At the HSE06 ΔSCF on r2SCAN+rVV10 geometries level, an O atom (in F4HO2W; bonded to O and W) of the adsorbed product of the step O-WF5* + H2O2 → O-WF4(OOH)* + HF (earlier: WF6 binds at O-H and loses F as HF) on (101) surface of α-cristobalite SiO2 with a single-silanol density of 4.9 nm⁻² (θ = 0.61 nm⁻²) (remark: its lab check passed, but had no case like this; the product may have lower forms; less sure, as electrons probably drifted into a level that the hole pulls down) shows an O 1s binding energy (referenced to the vacuum level of the adsorbate-free surface, calibrated to one measured line) of 539.48 eV and an O 1s core-level shift with respect to the substrate line of 1.53 eV.
At the PBEsol ΔSCF on r2SCAN+rVV10 geometries level, a surface O atom (bonded to H and 2 Al, and to Mg of the adsorbate; donating 2 H bonds to O; level with the adsorbate-free surface's top heavy atom; one of 3 alike) beside intact adsorbed MgCp2 on hydroxylated α-Al2O3(0001) surface with 15.3 bridging OH groups per nm² (θ = 0.73 nm⁻²) (remark: its lab check passed, but had no case like this; partly dissociated, with a bond stretched by over 18%) shows an O 1s binding energy (referenced to the vacuum level of the adsorbate-free surface, calibrated to one measured line) of 535.80 eV and an O 1s core-level shift with respect to the substrate line of 1.45 eV.